Computed values

Calculations on Ag3Au3Pb2 (space group R3m, No. 160) with LAK yield a calculated band gap of 0.00 eV.
With GGA-PBEsol, we obtain for GeSe (space group P63mc) a calculated band gap of 0.50 eV. Experimentally, GeSe (orthorhombic, Pnma) has a band gap of 1.16 eV.
Calculations on TlInTe5 (space group I-4, No. 82) (I-4 configuration, 33% heteroatomic pairs) with r2SCAN+D3(BJ) (remark: doubtful: it includes the strain energy of another functional's geometry) yield an energy relative to the I-4 order with 100% unlike pairs of -0.572 meV/atom.
With PET-MAD-S 1.6 (machine-learned potential), we obtain for ordered Sn0.125Si0.875 (space group Pm, No. 6) ((001) in-plane biaxial strain of -0.5%) a volume of 21.6 Å³/atom.